DFT results

GaAlP2 (space group Pmc21), +1.12% shear strain between [010] and [001] / GGA-PBE / direction-averaged hole mass mh (harmonic mean): 0.340 m₀ / elastic strain energy: 0.324 meV/atom / τ: 0.442 GPa
K2TiF6 (space group P-3m1, no. 164), sheared by +1.5% between the [11-20] and [1-100] axes / GGA-PBEsol (remark: doubtful) / direction-averaged hole mass mh (harmonic mean): 5.749 m₀
ordered GaTe0.25Se0.75 (space group P3m1, no. 156), uniaxially strained by +2.4% along [11-20] / vdW-DF-cx (remark: doubtful: the gap is so narrow that the bands may be inverted) / direction-averaged hole mass mh (harmonic mean): 0.112 m₀
InGaAlP3 (space group Cm, no. 8), uniaxial [010] strain of -4.5%, laterally clamped / RPBE / direction-averaged hole mass mh (harmonic mean): 0.278 m₀
CsInClBr (space group P4mm, no. 99) / r²SCAN (remark: doubtful) / direction-averaged hole mass mh (harmonic mean): 1.341 m₀
rhombohedral perovskite KNbO3 / GGA-PBE (remark: doubtful) / direction-averaged hole mass mh (harmonic mean): 1.697 m₀
Ga2Al2B3As7 (space group I-4m2, no. 119), uniaxially strained by +1.2% along [100] / GGA-PBEsol / direction-averaged hole mass mh (harmonic mean): 0.192 m₀ / elastic strain energy: 1.241 meV/atom / uniaxial stress σ (positive in tension): 1.784 GPa
Al2AsPO8 (space group P222) / PBE+D3(BJ) / direction-averaged hole mass mh (harmonic mean): 4.591 m₀
TiSi2C3 (space group P3m1, no. 156) / LDA / direction-averaged hole mass mh (harmonic mean): 0.451 m₀
In2Ga2P3As (space group Pm) / r²SCAN / direction-averaged hole mass mh (harmonic mean): 0.200 m₀
Sn3PO4F3 (space group R3), +1% biaxial strain in the (0001) plane / GGA-PBE (remark: doubtful) / direction-averaged hole mass mh (harmonic mean): 4.360 m₀
MoWSSe3 (space group P3m1, no. 156), uniaxially strained by +1.5% along [0001] / GFN1-xTB (tight binding) (remark: doubtful: it relaxed to a cell whose proportions differ from the given one's by over 8%) / direction-averaged hole mass mh (harmonic mean): 0.812 m₀ / elastic strain energy: 0.996 meV/atom / uniaxial stress σ (positive in tension): 1.083 GPa
Ga6AlP3As4 (space group R3m, no. 160), uniaxially strained by +1.5% along [11-20] / r²SCAN / direction-averaged hole mass mh (harmonic mean): 0.201 m₀
Ga3AlPAs3 (space group Amm2, no. 38), uniaxial [010] strain of +1.6%, laterally clamped / GLLB-SC / direction-averaged hole mass mh (harmonic mean): 0.159 m₀
Sr2AlTaO6 (space group P4/mmm, no. 123), sheared by +3.6% between the [001] and [100] axes / revPBE (remark: doubtful) / direction-averaged hole mass mh (harmonic mean): 1.292 m₀
MgCd4Te5 (space group Imm2) / GGA-PBE / direction-averaged hole mass mh (harmonic mean): 0.202 m₀
AuCl, sheet, on the lattice of AuBr / GGA-PBE / direction-averaged hole mass mh (harmonic mean): 0.579 m₀
matlockite-type BaFI (space group P4/nmm, no. 129) / mBJ (remark: doubtful) / direction-averaged hole mass mh (harmonic mean): 1.166 m₀
SiBr4 (space group P2_1/c, no. 14), uniaxial [001] strain of +1.5%, laterally clamped / rev-vdW-DF2 / direction-averaged hole mass mh (harmonic mean): 2.418 m₀ / elastic strain energy: -0.071 meV/atom / uniaxial stress σ (positive in tension): 0.189 GPa
HfTi3O8 (space group Cm), +3.6% biaxial strain in the (001) plane / GFN1-xTB (tight binding) (remark: doubtful) / direction-averaged hole mass mh (harmonic mean): 3.595 m₀ / elastic strain energy: 20.48 meV/atom / mean in-plane stress σ∥ (positive = tensile): 7.456 GPa
PbCdSSe (space group P3m1, no. 156), uniaxially strained by +0.5% along [11-20] / r²SCAN / direction-averaged hole mass mh (harmonic mean): 0.534 m₀ / elastic strain energy: 0.088 meV/atom / uniaxial stress σ (positive in tension): 0.270 GPa
ordered Ge0.375Si0.625 (space group Amm2, no. 38) / GGA-PBEsol / direction-averaged hole mass mh (harmonic mean): 0.167 m₀
tetragonal zircon BiVO4 (space group I41/amd), +1.2% uniaxial strain along [110] / GLLB-SC / direction-averaged hole mass mh (harmonic mean): 0.885 m₀
ordered Rb0.5Li0.5F (space group C2/c, no. 15) / GGA-PBEsol (remark: doubtful) / direction-averaged hole mass mh (harmonic mean): 6.373 m₀